[PBEsol] TiSe2 in Pbcn, -1.6% biaxial strain in the (001) plane: elastic strain energy = 4.524 meV atom⁻¹, average in-plane normal stress (+ tensile, − compressive) = -2.212 GPa